Within B3LYP-D4/C-PCM with no outer waters, [RuOF3(OH)(H2O)] dissolved in water (distorted octahedral singlet complex) is found to have a shortest bonded Ru–F distance of 1.892 Å, a longest Ru–F bond length of 1.920 Å, a Ru–O(oxido) bond length of 1.614 Å, a Ru–O(hydroxide) bond distance of 1.855 Å and a Ru–Ow bond distance of 2.308 Å. Within B3LYP-D4/C-PCM with no outer waters, [RuF4(H2O)2] dissolved in water (geometry: octahedral, multiplicity: 3) is found to have a shortest bonded Ru–F distance of 1.881 Å, a longest Ru–F bond length of 1.919 Å and a Ru–Ow bond distance of 2.069 Å. Within B3LYP-D4/C-PCM with no outer waters, [RuF3(OH)3]2- (solvent: water) (geometry: octahedral, multiplicity: 3) is found to have a shortest bonded Ru–F distance of 1.970 Å, a longest Ru–F bond length of 2.030 Å, a d_min(Ru–OH) of 1.938 Å and a maximum Ru–OH bond distance of 1.964 Å. aqueous [RuF4(OH)(H2O)]⁻ (octahedral, triplet) was studied in B3LYP-D4/C-PCM with no outer waters, where its shortest bonded Ru–F distance equals 1.909 Å, its longest Ru–F bond length equals 1.960 Å, its Ru–O(hydroxide) bond distance equals 1.909 Å and its Ru–Ow bond distance equals 2.142 Å.